Ge1 N4 Sn1 Zn2 in I-4, #82 by HSE → calculated minimum direct energy gap 2.074 eV, hole effective mass (harmonic mean over directions) 0.383 mₑ, Hill shear modulus 86.24 GPa, Young's modulus (Voigt–Reuss–Hill average) 221.0 GPa, stiffness matrix element C11 231.8 GPa, stiffness matrix element C12 130.0 GPa
O8 P2 Pb1 Zr1 in P-3m1, #164, lattice fixed to that of BaZrP2O8 by HSE → calculated minimum direct energy gap 5.516 eV